Calculated properties

SiH₃N(CH₃)₂ on a C54 TiSi₂(131) surface terminated by both Si and Ti atoms (indexed with a < b < c) / RPBE//rev-vdW-DF2 (remark: the same calculation in rev-vdW-DF2 missed its lab check; some starts fell apart, so it may be short-lived) / adsorption energy (negative if bound): -0.63 eV / formation energy (against CH4(g), NH3(g), SiH4(g) and H2(g)): 1.50 eV